Calculated properties

| Compound | Symmetry | System | Functional | Remark | Result | expt. |
|---|---|---|---|---|---|---|
| Fe2PtAl3 | P4/mmm, No. 123 | neutral vacant aluminum site (Va_Al) (14-fold site), 24-atom cell, from the pure elements | PET-OMat-S (machine-learned potential) | - | E_f 3.59 eV | - |
| Fe11Si5 | Pm-3m | Bi substituting for Si (site 3 of 3), 20% Bi | PBEsol+DMFT | - | maximum dynamically screened moment of a d shell in the paramagnetic state 2.396 μ_B; largest instantaneous d-shell moment m_inst 2.627 μ_B | - |
| Hf3TaS2Te5Se | Pm, No. 6 | - | r2SCAN+D3(BJ) | - | electronic density of states near the Fermi level (within about 0.4 eV) 0.364 states/eV per atom | - |
| 3R beta-CuCNS | R3m, No. 160 | - | HSEsol | - | calculated largest spacing between adjacent energy levels near the Fermi level 3.367 eV; calculated E_gap (HOMO-LUMO) 3.367 eV | optical gap 3.6 eV (β, p-type, absorption edge at 345 nm, diffuse reflectance) |
| Fe2NiAs | I4/mmm, No. 139 | (100) face, 7.0 Å film | LDA | - | work function Φ 4.33 eV | - |
| SrTeH6 | C2/m, No. 12 | - | LDA | doubtful | hole effective mass (harmonic mean over directions) 0.375 m_e | - |
| Ba2GaAl4Si3 | P-4m2, No. 115 | neutral antisite barium on the gallium sublattice (Ba_Ga), 40-atom cell, from the pure elements | r2SCAN | doubtful | E_f 3.59 eV | - |
| CuZn2GaSe4 | R3m, No. 160 | neutral vacant zinc site (Va_Zn) (site 2 of 2), 32-atom cell | vdW-DF2 | doubtful: the average over energy may be far from the value at the Fermi level itself, and can even change the other way | electronic density of states near the Fermi level (within about 0.4 eV) 0.175 states/eV per atom | - |
| BaRhO6I | P312, No. 149 | neutral helium interstitial (He_i), 27-atom cell, from the pure elements | TM | doubtful: it includes the strain energy of another functional's geometry | E_f 0.10 eV | - |
| Sr3ZnTaNbO9 | P3m1, No. 156 | - | LDA | doubtful: it includes the strain energy of another functional's geometry | formation energy per atom -3.14 eV atom⁻¹ | - |
| La3AuZn2 | P4/mmm, No. 123 | (110) face, 10.5 Å film | LDA | - | electronic density of states near the Fermi level (within about 0.2 eV) 1.003 states/eV per atom | - |
| SrFeN2 | P21/c, No. 14 | (110) face, 8.8 Å film | r2SCAN+rVV10 | doubtful: it includes the strain energy of another functional's geometry | surface energy 1.12 J m⁻² | - |
| Mg8Pd2Sn3 | Cmmm, No. 65 | - | PET-OMat-S (machine-learned potential) | - | formation energy per atom -0.29 eV atom⁻¹ | - |
| Pt3CuAl2 | P4/mmm, No. 123 | zinc-for-copper substitution (Zn_Cu), 1 in 4 | HSE06 | - | substitution energy E_sub -0.67 eV | - |
| SnGe7 | R3, No. 146 | arsenic-for-germanium substitution (As_Ge) (site 1 of 3), 1 in 28 | PBEsol | - | electronic density of states near the Fermi level (within about 0.4 eV) 0.282 states/eV per atom | - |
| RhCo2Pt | I-4m2, No. 119 | (100) face, 5.5 Å film | optB88-vdW | - | magnetization M 1.20 μB per atom | - |
| NiAgCu2Al6 | P3m1, No. 156 | (11-20) face, 8.3 Å film | HSE06 | - | work function Φ 4.66 eV | - |
| ε-Ti2N | P42/mnm | Cd substituting for Ti, 1 in 16 | r2SCAN+SOC | - | substitution energy E_sub 4.05 eV | - |
| WSTe | R3m, No. 160 | isolated sheet, 1 layer | PET-MAD-S 1.6+D3(BJ) (machine-learned potential) | - | cleavage energy Ecl 0.42 J m⁻² | - |
| Mg2Cr2O7 | C2/m, No. 12 | (110) face, 4.9 Å film | LDA | - | magnetization M 0.18 μB per atom | - |
| CdHgZnS3 | P21, No. 4 | (100) face, 12.0 Å film | r2SCAN+D3(BJ) | - | surface energy 0.48 J m⁻² | - |
| LaScAgGa | F-43m, No. 216 | neutral antisite scandium on the lanthanum sublattice (Sc_La), 32-atom cell, from the pure elements | vdW-DF2 | doubtful: it includes the strain energy of another functional's geometry | E_f -0.52 eV | - |
| Ca2Bi2O7 | Imma, No. 74 | - | HSE06 | - | calculated largest spacing between adjacent energy levels near the Fermi level 1.898 eV; calculated E_gap (HOMO-LUMO) 1.898 eV | - |
| In2Ga2Se5Te | Cm, No. 8 | isolated sheet, 2 layers | r2SCAN+D4 | doubtful | VBM depth below vacuum 5.98 eV | - |